Calculated properties

Q: What does WC give for full-Heusler AlCo2Mn?
A: The density of states within about 0.4 eV of the Fermi energy is 0.693 states/eV per atom, the spin polarisation in the vicinity of the Fermi level is 70.74 % and the largest on-site spin moment is 2.542 μ_B.

Q: What does r2SCAN meta-GGA give for hexagonal BiPt2Sb in No. 187?
A: The density of states within about 0.4 eV of the Fermi energy is 0.477 states/eV per atom.

Q: What does DFT (PBEsol) give for orthorhombic CaCu2In in No. 51?
A: The density of states within about 0.4 eV of the Fermi energy is 0.400 states/eV per atom.

Task: estimate the DFT-LDA result for a Br dopant on a C site in rhombohedral CNi3 (site fraction 1/8).
Answer: density of states within about 0.4 eV of the Fermi energy 0.657 states/eV per atom

Q: What does TM give for a Sb dopant on a Ta site (site 1 of 3) in hexagonal S3Ta2 in No. 182 (site fraction 1/24)?
A: The density of states within about 0.4 eV of the Fermi energy is 0.434 states/eV per atom.

Q: What does DFT (PBEsol) give for monoclinic AuCZr2 in No. 11?
A: The density of states within about 0.4 eV of the Fermi energy is 0.593 states/eV per atom.

Q: What does DFT (PBEsol) give for neutral antisite Ga on the Pt sublattice in tetragonal GaPt2Ti3 in No. 123 (periodic cell with 24 atoms)?
A: The density of states within about 0.4 eV of the Fermi energy is 0.907 states/eV per atom.

Q: What does optPBE-vdW give for a neutral Mo vacancy (site 3 of 4) in NbMo15 in Pm-3m (32-atom cell)?
A: The density of states within about 0.4 eV of the Fermi energy is 0.658 states/eV per atom.

Task: estimate the DFT (PBEsol) result for neutral antisite Si on the Sn sublattice (site 2 of 4) in monoclinic ordered Sn0.4Si0.1Ge0.5 in No. 8 (periodic cell with 30 atoms).
Answer: density of states within about 0.4 eV of the Fermi energy 0.105 states/eV per atom

Q: What does DFT (PBEsol) give for hexagonal AgLuSn in No. 189?
A: The density of states within about 0.4 eV of the Fermi energy is 0.193 states/eV per atom.

Task: estimate the OFR2 result for a La dopant on a Nb site (site 1 of 3) in hexagonal NbSe2 in No. 187 (site fraction 1/12).
Answer: density of states within about 0.4 eV of the Fermi energy 0.728 states/eV per atom

Task: estimate the r²SCAN+D3(BJ)+SOC result for triclinic S5Se3TaW3 in No. 1.
Answer: density of states within about 0.4 eV of the Fermi energy 0.231 states/eV per atom